{"compound": "hafnium germanate (HfGeO4)", "space_group": "I4_1/a, #88", "system": "gap: HSE06, wavelength: 589, thickness: 500", "method": "r2SCAN+rVV10 with independent particles and HSE06's gap, at 589 nm", "refractive index n at 589 nm (below the direct band gap)": 2.03, "birefringence at 589 nm (if below the direct band gap)": 0.050}
{"compound": "chalcopyrite CdSnP2", "space_group": "I-42d", "method": "r2SCANh", "volume per atom [Å3/atom]": 25.4}
{"compound": "CoLa2Y", "space_group": "Pnma, #62", "method": "r2SCAN, from the optical spectrum", "plasma frequency ωp of the free electrons [eV]": 1.59}
{"compound": "SnTbZn", "space_group": "P6_3/mmc, #194", "method": "r²SCAN", "volumetric mass density [g/cm^3]": 8.21, "formation energy with respect to competing phases [meV per atom]": -69, "density of states at the Fermi level [per eV per atom]": 0.15}